First-principles data

At the r2SCAN level, a neutral Zn monovacancy (VZn) in C15 HfZn<sub>2</sub> (Fd-3m) (24 atoms per supercell) (remark: doubtful: the average over energy may be far from the value at the Fermi level itself, and can even change the other way) shows an average DOS within approximately ±0.4 eV of the Fermi level of 0.903 states/eV per atom.
At the r2SCAN level, V substituting for Ta (next to 8 Ta) in Ta2W (P4/mmm) (1 in 16) shows a lattice constant a of 3.237 Å, a c lattice constant of 9.800 Å, a mean dopant–neighbour distance over the 8 closest atoms of 2.828 Å and a volumetric strain based on volume per atom of -1.024 %.
At the PBEsol level, BaTe<sub>3</sub> (P-42<sub>1</sub>m) shows a cell volume per atom of 33.0 Å^3/atom.
According to WC, a (11-20) slab of ordered Mg<sub>0.5</sub>Zn<sub>0.5</sub>O (P3m1) (9.8 Å thin film) has an IP of 5.76 eV.
According to rev-vdW-DF2, GeSb<sub>2</sub>Se<sub>2</sub>Te<sub>2</sub> (R3m) has a cell volume per atom of 28.5 Å^3/atom.
At the PBE level, rutile IrO<sub>2</sub> shows a lattice constant a of 4.529 Å, a c lattice constant of 3.180 Å, a crystal density of 11.42 g/cm³, an average nearest-neighbor distance of 1.975 Å and a minimum distance between any two atoms of 1.975 Å. In experiments on it, a = 4.5, c = 3.15 Å (C4 (rutile) type) and the density is 11.66 g/cm³ (tetragonal).
At the RPBE level, cubic BSb shows a calculated lowest direct band-gap energy E<sub>dir</sub> of 2.970 eV.
According to LDA, Mo<sub>3</sub>InTe<sub>3</sub> (P6<sub>3</sub>/m) (remark: doubtful: it includes the strain energy of another functional's geometry) has a formation enthalpy of -0.18 eV per atom.